InGaZnO4 quenched into the amorphous state at 270 K ps⁻¹, Zn atom (bonded to 4 O at 1.91 to 2.05 Å), defect-free quenched configuration #4
functional: DFT-r2SCAN
remark: such values missed their lab check; a learned potential made the glass
⁶⁷Zn C_Q: 21.4 MHz
EFG asymmetry parameter η: 0.30